Cr3Si (Pm-3n) | r²SCAN (remark: With all its spins parallel, the crystal lies 8.0 meV per spin above this order in r2SCAN, which is far less than in the model. So its spins don't follow the model, and none of these values can be relied on) | ⟨μ_spin(Cr)⟩ including induced moments 0.96 μB
CaPdIrO6 (P-31c) | r²SCAN | ⟨μ_spin(Ir)⟩ including induced moments 3 μB
Mg3FeSi2O8 (P21/c) | r2SCAN+U | ⟨μ_spin(Fe)⟩ including induced moments 4 μB
C8H22MnSi2 (P-1) | r²SCAN | ⟨μ_spin(Mn)⟩ including induced moments 4.77 μB
Rb3Bi2ZrTe6 (C2/m) | r2SCAN+rVV10 | ⟨μ_spin(Zr)⟩ including induced moments 1 μB
Cs2TcF6 (P-3m1) | r²SCAN | ⟨μ_spin(Tc)⟩ including induced moments 3 μB
Rb4IrO4 (C2/m) | r²SCAN | ⟨μ_spin(Ir)⟩ including induced moments 3 μB
EuNiSi2 (Cmcm) | r2SCAN+U | ⟨μ_spin(Eu)⟩ including induced moments 7.04 μB